Calculated properties

- BrCl3PdTl2 (Amm2, No. 38), -0.8% [001] uniaxial strain: WC calculated smallest direct gap 1.304 eV
- CaIn2Mg6 (P4/mmm, No. 123): PBEsol+U volume 24.6 Å³/atom
- HfIrCu4 (F-43m): DFT-HSE06 density of states within about 0.2 eV of the Fermi level 0.620 states/eV per atom
- Ga2S4Sb (I4/m, No. 87), +1.6% biaxial strain parallel to (001): DFT-PBEsol volume 23.1 Å³/atom
- Ba3GeO9Sn2 (P-3m1, No. 164): DFT-PBEsol lowest optical phonon at the zone centre (negative if imaginary) 105.0 cm⁻¹
- CsKS (P42/mmc, No. 131): RS-DDH calculated band gap 3.56 eV
- W2N (P63/mmc), +4.5% biaxial strain in the (10-10) plane: DFT-HSE06 density of states within about 0.2 eV of the Fermi level 0.389 states/eV per atom, energy relative to the unstrained cell 84.90 meV/atom, mean in-plane stress, positive in tension 22.43 GPa
- ZrCoZn (Imma): DFT-PBEsol formation energy -0.28 eV/atom
- AlO2STi4 (P-6m2, No. 187): MACE-MPA-0 (machine-learned potential) (remark: doubtful: it relaxed to a cell whose proportions differ from the given one's by over 8%) elastic constant C44 96.13 GPa, Poisson's ratio (Hill average) 0.309, longitudinal speed of sound in a polycrystal 7.277 km/s, transverse speed of sound in a polycrystal 3.827 km/s, elastic Debye temperature 546.7 K
- InMg2NbRh4 (P4/mmm, No. 123): DFT-HSE06 (remark: doubtful: the average over energy may be far from the value at the Fermi level itself, and can even change the other way) density of states within about 0.2 eV of the Fermi level 0.218 states/eV per atom
- Ti4ZnCoN2 (Amm2), +1.2% biaxial strain in the (010) plane: PET-OMat-S (machine-learned potential) energy relative to the unstrained cell 3.594 meV/atom, mean in-plane stress, positive in tension 3.965 GPa
- CHfN3Ti3 (P4mm, No. 99): DFT-r2SCAN lattice constant a 3.072 Å, lattice constant c 8.731 Å, density 7.578 g/cm³, mean distance to the nearest neighbour 2.104 Å